Computed values

We ran ωB97M-V/C-PCM//B3LYP-D4 with no outer waters on the aqueous equilibrium [In(C2H4NO2)2(H2O)2]⁺ + C2H4NO2⁻ ⇌ [In(C2H4NO2)3] + 2 H2O (ligand, in any protonation state: glycinate) (remark: the same calculation in ωB97M-V/SMD missed its lab check) and found that its log10 of the binding constant at 25 °C is 20.5.

We ran ωB97M-V/C-PCM//B3LYP-D4 with no outer waters on the aqueous equilibrium [Mn(H2PO4)(H2O)5]⁺ + H2PO4⁻ ⇌ [Mn(H2PO4)2(H2O)4] + H2O (ligand, in any protonation state: phosphate) (remark: the same calculation in ωB97M-V/SMD missed its lab check) and found that its log10 of the binding constant at 25 °C is 9.2.

When the reaction of [Zn(H2O)6]²⁺ with C2H6O7P2²⁻ in water to give [Zn(C2H6O7P2)(H2O)4] and 2 H2O (ligand, in any protonation state: 1-hydroxyethane-1,1-diphosphonate) is calculated with ωB97M-V/SMD//B3LYP-D4 with no outer waters (remark: this method missed its lab check; the method's mean absolute error on like measurements is 9.3 log units), the log10 of the binding constant at 25 °C is 14.2 and the standard Gibbs energy of reaction at 25 °C is -81.2 kJ/mol.

When the displacement of H2O from neutral [RhCl3(H2O)3] by Cl⁻ in water to give the [RhCl4(H2O)2]⁻ anion is calculated with ωB97M-V/SMD//B3LYP-D4 with 12 explicit outer waters (remark: this method missed its lab check; the method's mean absolute error on like measurements is 2.5 log units), the log10 of the binding constant at 25 °C is -2.4 and the standard Gibbs energy of reaction at 25 °C is 13.6 kJ/mol.

When the displacement of 2 H2O from [Fe(C2H7NO)(H2O)4]²⁺(aq) by C2H7NO(aq) to form [Fe(C2H7NO)2(H2O)2]²⁺(aq) (ligand, in any protonation state: ethanolamine) is calculated with r2SCAN-D4/SMD//B3LYP-D4 with 12 explicit outer waters (remark: the same calculation in ωB97M-V/SMD missed its lab check; the method's mean absolute error on like measurements is 2.9 log units), the log10 of the binding constant at 25 °C is 0.0.

When the aqueous equilibrium [Y(H2O)8]³⁺ + C10H12N2O8⁴⁻ ⇌ [Y(C10H12N2O8)(H2O)2]⁻ + 6 H2O (ligand, in any protonation state: ethylenediaminetetraacetate) is calculated with ωB97M-V/SMD//B3LYP-D4 with no outer waters (remark: this method missed its lab check; the method's mean absolute error on like measurements is 9.3 log units), the log10 of the binding constant at 25 °C is 49.2 and the standard Gibbs energy of reaction at 25 °C is -280.9 kJ/mol.

When the aqueous equilibrium [Rh(NH3)5(H2O)]³⁺ + NH3 ⇌ [Rh(NH3)6]³⁺ + H2O is calculated with DLPNO-CCSD(T)/CBS//B3LYP-D4 plus ωB97M-V/SMD solvation with no outer waters (remark: the same calculation in ωB97M-V/SMD missed its lab check; the method's mean absolute error on like measurements is 9.5 log units), the log10 of the binding constant at 25 °C is 10.1.

We ran PBE0-D3(BJ)/SMD//B3LYP-D4 with no outer waters on [V(H2O)6]³⁺ + H3SiO4⁻ ⇌ [V(H3SiO4)(H2O)5]²⁺ + H2O in water (ligand, in any protonation state: silicate) (remark: the same calculation in ωB97M-V/SMD missed its lab check; the method's mean absolute error on like measurements is 10.0 log units) and found that its log10 of the binding constant at 25 °C is 22.0.

We ran PBE0-D3(BJ)/SMD//B3LYP-D4 with 12 explicit outer waters on the reaction of [Zn(H2O)6]²⁺ with C5H7NO4²⁻ in water to give [Zn(C5H7NO4)(H2O)4] and 2 H2O (ligand, in any protonation state: L-glutamate) (remark: the same calculation in ωB97M-V/SMD missed its lab check; the method's mean absolute error on like measurements is 3.3 log units) and found that its log10 of the binding constant at 25 °C is 10.0.

We ran LC-ωPBE-D3(BJ)/SMD//B3LYP-D4 with no outer waters on the reaction [Ce(H2O)8]³⁺ + C2O4²⁻ ⇌ [Ce(C2O4)(H2O)7]⁺ + H2O in aqueous solution (ligand, in any protonation state: oxalate) (remark: the same calculation in ωB97M-V/SMD missed its lab check; the method's mean absolute error on like measurements is 10.4 log units) and found that its log10 of the binding constant at 25 °C is 13.0.

When the aqueous equilibrium [Ba(H2O)9]²⁺ + H3SiO4⁻ ⇌ [Ba(H3SiO4)(H2O)8]⁺ + H2O (ligand, in any protonation state: silicate) is calculated with PBE0-D3(BJ)/SMD//B3LYP-D4 with 12 explicit outer waters (remark: the same calculation in ωB97M-V/SMD missed its lab check; the method's mean absolute error on like measurements is 3.3 log units), the log10 of the binding constant at 25 °C is -5.2.

When the reaction [Ga(C2H3O2)2(H2O)4]⁺ + C2H3O2⁻ ⇌ [Ga(C2H3O2)3(H2O)3] + H2O in water (ligand, in any protonation state: acetate) is calculated with r2SCAN-D4/SMD//B3LYP-D4 with 12 explicit outer waters (remark: the same calculation in ωB97M-V/SMD missed its lab check; the method's mean absolute error on like measurements is 2.9 log units), the log10 of the binding constant at 25 °C is 2.9.

When the aqueous equilibrium [Au(NO3)(H2O)] + NO3⁻ ⇌ [Au(NO3)2]⁻ + H2O (ligand, in any protonation state: nitrate) is calculated with LC-ωPBE-D3(BJ)/SMD//B3LYP-D4 with no outer waters (remark: the same calculation in ωB97M-V/SMD missed its lab check; the method's mean absolute error on like measurements is 10.4 log units), the log10 of the binding constant at 25 °C is 0.9.

We ran r2SCAN-D4/SMD//B3LYP-D4 with no outer waters on the formation of [Bi(C2H6NO)(C2H8NO)(H2O)4]³⁺ from [Bi(C2H8NO)(OH)(H2O)5]³⁺ and C2H7NO in aqueous solution with release of 2 H2O (ligand, in any protonation state: ethanolamine) (remark: the same calculation in ωB97M-V/SMD missed its lab check; the method's mean absolute error on like measurements is 10.1 log units) and found that its log10 of the binding constant at 25 °C is 9.0.

We ran LC-ωPBE-D3(BJ)/SMD//B3LYP-D4 with no outer waters on Co(C2H3O2)2(H2O)4(aq) + C2H3O2⁻ = Co(C2H3O2)3(H2O)3⁻ + H2O (ligand, in any protonation state: acetate) (remark: the same calculation in ωB97M-V/SMD missed its lab check; the method's mean absolute error on like measurements is 10.4 log units) and found that its log10 of the binding constant at 25 °C is 4.2.

We ran ωB97M-V/SMD//B3LYP-D4 with 12 explicit outer waters on the reaction [Pt(NO3)(H2O)3]⁺ + NO3⁻ ⇌ [Pt(NO3)2(H2O)2] + H2O in water (ligand, in any protonation state: nitrate) (remark: this method missed its lab check; the method's mean absolute error on like measurements is 2.5 log units) and found that its log10 of the binding constant at 25 °C is -2.4 and its standard Gibbs energy of reaction at 25 °C is 13.8 kJ/mol.